r2SCAN meta-GGA predicts that the (001) face of ordered CdGeAs0.5P1.5 (C2) (terminated by a half-occupied layer of As, with Cd beneath) has a change in distance of the outermost As atoms from the slab midplane on relaxation of -0.33 Å.

r2SCAN meta-GGA gives the (10-10) face of α-PbMgNa2 (terminated by a half-occupied layer of Mg, with Na2Pb beneath) a change in distance of the outermost Mg atoms from the slab midplane on relaxation of -0.31 Å.

r²SCAN+U gives the (010) face of FeSiO3 (C2/c) (FeO2-terminated, with Fe beneath) a change in distance of the outermost Fe atoms from the slab midplane on relaxation of -0.26 Å and a change in distance of the outermost O atoms from the slab midplane on relaxation of -0.07 Å.

r2SCAN meta-GGA predicts that the (0001) face of Sr2NBr (R-3m) (terminated by a half-occupied layer of Br, with Sr beneath) has a change in distance of the outermost Br atoms from the slab midplane on relaxation of -0.18 Å.

r²SCAN+U gives the (10-10) face of FeMnLiF6 (P321) (terminated by a half-occupied layer of F, with a half-occupied layer of F and F beneath) a change in distance of the outermost F atoms from the slab midplane on relaxation of -0.52 Å.

r2SCAN meta-GGA gives the (310) face of γ-Li3PO4 (terminated by 2 Li (out of Li6P2O4), with O, O, Li4P2O4 (out of Li6P2O4) and O beneath) a change in distance of the outermost Li atoms from the slab midplane on relaxation of -0.11 Å.

r2SCAN meta-GGA gives the (10-10) face of RuScP (P-62m) (Sc-terminated, with P beneath) a change in distance of the outermost Sc atoms from the slab midplane on relaxation of -0.08 Å.

r2SCAN meta-GGA gives the (110) surface of Zn2NiO4 (Imma) (ending in half a plane of Zn over ZnNiO4) a change in distance of the outermost Zn atoms from the slab midplane on relaxation of -0.70 Å.

r2SCAN meta-GGA gives the (001) face of Ni4WP16 (C2/c) (P-terminated, with P and NiP beneath) a change in distance of the outermost P atoms from the slab midplane on relaxation of -0.09 Å.

r²SCAN+U predicts that the (01-15) face of V2Ni2BaO8 (R-3) (O-terminated, with 2 O beneath) has a change in distance of the outermost O atoms from the slab midplane on relaxation of -0.13 Å.

r2SCAN meta-GGA predicts that the (10-10) face of C14 Laves phase Cr2Ti (Ti2Cr-terminated, with 2 Cr beneath) has a change in distance of the outermost Ti atoms from the slab midplane on relaxation of -0.10 Å and a change in distance of the outermost Cr atoms from the slab midplane on relaxation of -0.17 Å.

r2SCAN meta-GGA gives the (110) face of half-Heusler BiPdHo (BiPdHo-terminated, with BiPdHo beneath) a change in distance of the outermost Ho atoms from the slab midplane on relaxation of -0.13 Å, a change in distance of the outermost Pd atoms from the slab midplane on relaxation of -0.16 Å and a change in distance of the outermost Bi atoms from the slab midplane on relaxation of 0.19 Å.